Calculated properties

formula  space group  system  functional  remark  ΔE_sub [eV]
Al4Ga4N7P  Pm  Pb replacing Al (Pb_Al) (site 1 of 4), 1 in 8  SCAN+rVV10  doubtful: it includes the strain energy of another functional's geometry  5.74
rhombohedral LaAlO3  R-3c  Ga substituting for Al, 1 in 8  DFT-LDA  doubtful: it includes the strain energy of another functional's geometry  3.47
In3Pd3Mg  R-3m  Pb replacing In (Pb_In), 1 in 12  HSE06 hybrid DFT  doubtful: it includes the strain energy of another functional's geometry  0.78
Sc2Ge  P4/nmm  Bi substituting for Ge, 1 in 8  HSE06 hybrid DFT  -  0.36
Nb3S4  P63/m  Br replacing S (Br_S) (6-fold site), 1 in 16  rSCAN  doubtful: it includes the strain energy of another functional's geometry  1.78
IrMnHf2  Fm-3m  Ni replacing Ir (Ni_Ir), 1 in 8  r2SCAN meta-GGA  doubtful: it includes the strain energy of another functional's geometry  1.75
In3Se4  R-3m  Mn replacing In (Mn_In) (3-fold site), 1 in 12  MACE-MPA-0 (machine-learned potential)  doubtful: it includes the strain energy of another functional's geometry  0.38
VPt3S8  P-3m1  Ta substituting for Pt (site 1 of 2), 1 in 9  rVV10  -  -0.94
Sr10Si10O  C2/m  Ba replacing Sr (Ba_Sr) (14-fold site), 1 in 20  rev-vdW-DF2  doubtful: it includes the strain energy of another functional's geometry  0.86
Ni6ScSi6  P-31m  Mn replacing Ni (Mn_Ni), 1 in 18  r2SCAN meta-GGA  -  0.76
ZrSi2  C2/c  Co substituting for Si (next to 2 Si and 6 Zr), 1 in 20  HSE06 hybrid DFT  -  0.61
TaV3Te8  P-6m2  As substituting for Te (site 4 of 4), 1 in 24  MACE-MPA-0 (machine-learned potential)  doubtful: it includes the strain energy of another functional's geometry  0.27